DFT results

Within DFT-PBEsol, Pt6Rh2CoSc3 (C2/m) (-1.2% equibiaxial strain in (001)) is found to have a volume of 14.7 Å^3/atom.